Calculated properties

| formula | space group | case | functional | theoretical bandgap [eV] |
|---|---|---|---|---|
| Ti2ZnZr3 | P4/mmm | on the lattice of MgZr3Ti2 | HSE06 | 0.00 |
| Ni3W | P63/mmc | on the lattice of WIr3 | HSE06 | 0.00 |